Calculated properties

monoclinic O₆SnSr₂Zr in #14, 300 K
functional: r2SCAN meta-GGA
lattice thermal conductivity along the a axis: 4.1 W/m·K
lattice thermal conductivity κl in the b direction: 4.5 W/m·K
phonon thermal conductivity parallel to c: 4.4 W/m·K

Gd6BiO12 in R-3, at 600 K
functional: r2SCAN meta-GGA
remark: metallic, and in good metals electrons carry most of the heat; the lattice part leaves out scattering by electrons, so may be too high
lattice thermal conductivity along the a axis: 2.8 W/m·K
lattice thermal conductivity κl in the b direction: 2.8 W/m·K
phonon thermal conductivity parallel to c: 3.1 W/m·K

tetragonal magnesium boron nitride (Mg₃BN₃) in #123, 600 K
functional: r2SCAN meta-GGA
lattice thermal conductivity along the a axis: 8.4 W/m·K
lattice thermal conductivity κl in the b direction: 8.4 W/m·K
phonon thermal conductivity parallel to c: 5.2 W/m·K

beta-BaO₁₄P₄V₂, 600 K
functional: r2SCAN+U
lattice thermal conductivity along the a axis: 1.9 W/m·K
lattice thermal conductivity κl in the b direction: 1.8 W/m·K
phonon thermal conductivity parallel to c: 2.0 W/m·K